## Cu3Mo2O9 in P-1, neutral Mo vacancy, site 2i at 0.44 0.33 0.29, Mo-rich
DFT-r2SCAN results
formation energy: 10.70 eV

## cubic lanthanum aluminate in Pm-3m, cubic, neutral vacancy on the Al sublattice (V<sub>Al</sub>), Al-rich
DFT-r2SCAN results
formation energy: 13.00 eV

## eta-TiNi<sub>3</sub>, neutral vacancy on the Ni sublattice (V<sub>Ni</sub>), 6g position, fractional coordinates 0.5, 0, 0, Ni-rich chemical potential
DFT-r2SCAN results
formation energy: 1.93 eV

## lanthanum diantimonide (LaSb<sub>2</sub>) in Cmce, orthorhombic, neutral vacancy on the Sb sublattice (V<sub>Sb</sub>), Wyckoff position 8e at (0.25, 0.37, 0.25), Sb-rich limit
r2SCAN+rVV10 results
formation energy: 1.28 eV